DFT results

When the etch step (*N)SiF3 + COF2(g) → *N(COF) + SiF4(g) (COF2 breaking the last Si-N back bond; once the site has reacted with 2 HF) on a-Si<sub>3</sub>N<sub>4</sub> with coverages of 4.3 nm⁻² for F and 4.3 nm⁻² for NH (at the silicon atom originally bound to fluorine at 1.57, 1.58 and 1.58 Å and to nitrogen at 1.67 Å, with the 1.67 Å bond being cleaved, 1.16 nm² slab model) is calculated with transition-state theory on HSE06-D3(BJ)//r2SCAN+rVV10 (remark: r2SCAN+rVV10 missed its lab check on barriers; its edge-sharing tetrahedra may be unusually reactive; one patch of a glass that a learned potential made; one site of one small amorphous model; the surface is metastable, as it has a lower form), the common logarithm of the rate in s⁻¹ per empty site for crossing the barrier from the gas at 1 Torr and 25 °C is -32.7, the common logarithm of the rate in s⁻¹ per empty site for crossing the barrier from the gas at 1 Torr and 250 °C is -18.7, the common logarithm of the rate in s⁻¹ per empty site for crossing the barrier from the gas at 1 Torr and 600 °C is -11.1, the log10 of the rate constant in s⁻¹ for passage from the adsorbed state through the TS at 25 °C is -28.6, the log10 of the rate constant in s⁻¹ for passage from the adsorbed state through the TS at 250 °C is -12.1 and the log10 of the rate constant in s⁻¹ for passage from the adsorbed state through the TS at 600 °C is -3.3.
We ran DFT (r2SCAN) on the exchange of a solute Re atom with a neighboring Au vacancy in Au (space group Fm-3m, No. 225) (2.92 Å hop along (0, 0.5, 0.5) in fractional coordinates) (remark: not checked against measurements; sensitive to the k-points; not relaxed in its magnetic state; may depend on the cell's size) and found that its energy barrier E<sub>b</sub> is 1.03 eV.
We ran RPBE on NH2 adsorbed on bare NiAl(110) (coverage 1.08 per nm², intact) (remark: the same calculation in r2SCAN+rVV10 missed its lab check) and found that its E<sub>ads</sub> (negative for stable adsorption) is -2.49 eV.
We ran DFT (r2SCAN) on an O atom (bonded to 2 In and 2 Zn; 3.00 Å from the defect) at interstitial H (charge -1; as H on metal; nearest metals Zn at 1.6 Å, Zn at 2.6 Å, Ga at 2.7 Å, Zn at 3.1 Å and In at 3.1 Å) in low-density amorphous InGaZnO<sub>4</sub> (5.24 g/cm³) (remark: not checked against measurements; a learned potential made the glass; usually not the lowest form at this charge; without the cell's charged background, about 0.2 eV higher per unit of positive charge; with the core hole its sign may differ) and found that its O 1s binding energy shift without final-state effects, relative to the O average in the defect-free film is -0.12 eV and its O 1s binding energy shift without final-state effects, relative to the same atom in the absence of the defect is -0.30 eV.
We ran PBEsol + Landauer transport on Cu solute at the bcc Mo Σ7 (321)[-111] STGB (substituted for Mo, areal solute concentration 5.38 atoms/nm²) (remark: the same calculation in r2SCAN missed its lab check on pure metals' clean boundaries; may not be converged) and found that its change in specific resistance relative to the clean grain boundary is 0.232 fΩ m², its resistance–area product (RA) is 0.970 fΩ m², its 1 − T̄ (T̄ = mean electron transmission probability) is 54.5 % and its Landauer conductance per unit area is 0.5614 ×10¹⁵ S/m².
When the etch step (*CH2)(*O)2SiF + HF(g) + NH3(g) → (*CH2)(*O)SiF2 + *OH + NH3(g) (HF breaking the Si-O back bond, with NH3 as the proton's relay; CH2 in place of one of the site's O neighbours) on low-cristobalite SiO<sub>2</sub>(101) carrying 4.9 single silanol (≡Si–OH) sites per nm² (periodic slab with a lateral area of 1.63 nm²) is calculated with HSE06-D3(BJ)//r2SCAN+rVV10, the computed pre-reaction bandgap of the thin slab with surface states is 7.75 eV, the pre-reaction highest occupied energy level of the slab with respect to vacuum is -9.10 eV, the pre-reaction lowest unoccupied energy level of the slab with respect to vacuum is -1.35 eV, the computed electronic gap of the thin product slab (surface states included, no gas-phase products present) is 7.49 eV, the highest occupied eigenvalue of the reacted slab, referenced to the vacuum level, with no gas-phase products present is -8.89 eV and the E<sub>LUMO</sub> of the reacted slab (E<sub>vac</sub> = 0, any gas product removed) is -1.40 eV.
When an O atom (bonded to 1 In and 3 Zn at 1.93 to 2.24 Å) in a-In-Zn-O (cation ratio In:Zn = 1:1) (pristine, quenched model 2) is calculated with r2SCAN with semicore states (remark: such values missed their lab check; a learned potential made the glass), the ¹⁷O NMR quadrupolar coupling parameter C_Q is 1.54 MHz.
When Ni at the Al position (NiAl) in RuAl (space group Pm-3m, No. 221) is calculated with DFT (r2SCAN) (remark: not checked against measurements), the formation energy relative to the most stable Ni site in the extreme Ru-rich limit, where a native defect has zero formation energy is 0.28 eV, the formation energy relative to the most stable Ni site in the extreme Al-rich limit, where a native defect has zero formation energy is 2.18 eV and the relative formation energy of Ni (most stable site = 0) at chemical potentials midway between the two limits is 1.23 eV.
We ran scalar-relativistic r2SCAN on the isolated neutral Br–Ir diatomic system (lowest state found, E(AB) − E(A) − E(B)) (remark: not checked against measurements; lacks spin-orbit coupling, which matters here) and found that its interaction energy at a separation of 1.1 Å is 133.5 eV, its interaction energy at a separation of 1.2 Å is 82.51 eV, its interaction energy at a separation of 1.3 Å is 50.64 eV, its interaction energy at a separation of 1.4 Å is 30.44 eV, its interaction energy at a separation of 1.5 Å is 17.52 eV and its interaction energy at a separation of 1.6 Å is 9.246 eV.
When H at an interstitial site (H<sub>i</sub>) in anatase TiO<sub>2</sub> (space group I4<sub>1</sub>/amd, No. 141) is calculated with hybrid DFT (HSE06), the d<sub>min</sub>(H–O), q = +1 is 0.97 Å.
We ran r2SCAN+rVV10 on a free-standing (011) slab of polar orthorhombic (Pca21) ZrO<sub>2</sub> with 4 cation layers (spontaneous polarization along c, positive termination gains 1 F⁻ and negative termination has 1 O swapped for F, both per 38 Å²) (remark: not checked against measurements) and found that its mean bond length of F bound to 1 cation (at the polarization's positive face) is 1.91 Å, its mean Bader charge of F bound to 1 cation (at the polarization's positive face) is -0.69 e, its ⟨d<sub>M</sub>–O⟩ for μ_2-O at the positive polar surface is 1.98 Å, its ⟨q<sub>Bader</sub>⟩ of O_2c at the positive polar surface is -1.25 e, its ⟨d<sub>M</sub>–O⟩ for μ_3-O at the positive polar surface is 2.11 Å and its ⟨q<sub>Bader</sub>⟩ of O_3c at the positive polar surface is -1.29 e.
When gaseous Ru(dmbd)(CO)3 (10 Pa in 100 Pa of N2, dmbd: 2,3-dimethylbutadiene) is calculated with unimolecular rate theory on CCSD(T)//PBE0-D3(BJ) (remark: the same calculation in ωB97M-V missed its lab check on main-group rates), the upper-limit log10 k<sub>tot</sub> (k<sub>tot</sub> in s⁻¹), single-step unimolecular dissociation, all channels, 100 °C is -4.7, the upper-limit log10 k<sub>tot</sub> (k<sub>tot</sub> in s⁻¹), single-step unimolecular dissociation, all channels, 200 °C is 0.2, the upper-limit log10 k<sub>tot</sub> (k<sub>tot</sub> in s⁻¹), single-step unimolecular dissociation, all channels, 300 °C is 3.4, the upper-limit log10 k<sub>tot</sub> (k<sub>tot</sub> in s⁻¹), single-step unimolecular dissociation, all channels, 400 °C is 5.5 and the lower-limit temperature for total one-step unimolecular decomposition at 0.01 s⁻¹ is 150 °C.